Simulation summary

When a (110) slab of MnTlCs$_2$Cl$_6$ (≈8-Å-thick layer, indices in the ordered crystal's lattice basis) is calculated with PBEsol+U, the calculated electronic band gap is 0.49 eV.
When a neutral B vacancy (VB) (9-fold site) in Mn$_2$MoB$_4$ in Immm, orthorhombic (35-atom cell, μ$_i$ = μ$_i$(pure element)) is calculated with PET-OMat-S (machine-learned potential), the defect formation enthalpy ΔH$_f$ is 1.25 eV.